DFT results

| compound | case | method | remark | molecular adsorption energy (negative if bound) [eV] |
|---|---|---|---|---|
| Cu (111), bare | (cyclopentadienyl)tris(dimethylamido)hafnium adsorbed on a full inhibitor layer of butyltrihydroxysilane (bound by Si(nBu)(OH)3 → SiC4H11O3* + ½ H2; 5.4 per nm²), less one molecule per cell,, 1.48 nm² cell | optB88-vdW//r2SCAN+rVV10 | not checked against measurements; the reference layer relaxed to a lower form | -0.78 |
| bare TiN(100) surface | Si2Cl6 adsorbed on a full inhibitor layer of aniline (bound by aniline → C6H6N* + ½ H2; 4.5 per nm²), less one molecule per cell,, 1.78 nm² cell | rev-vdW-DF2//r2SCAN+rVV10 | not checked against measurements; it binds more strongly between the inhibitors | -0.49 |
| W (110), bare | (tert-butyl)(dimethylamino)dimethylsilane adsorbed, 1.13 nm² cell | rev-vdW-DF2//r2SCAN+rVV10 | this method missed its lab check on desorption | -0.95 |
| non-crystalline HfO2 with 6.7 surface OH groups per square nanometer | H2O adsorbed on a full inhibitor layer of 1-octanethiol (bound by OctSH + OH* → C8H17S* + H2O; 4.2 per nm²), 1.19 nm² cell | HSE06-D3(BJ)//r2SCAN+rVV10 | r2SCAN+rVV10 missed its lab check on layers' densities and losses; one patch of a glass that a learned potential made | -1.00 |